CaTh₃As₄ in Pm-3m, no. 221, element: Th by PBEsol, harmonic -> PBEsol rms displacement of Th along one axis at 298 K 0.075 Å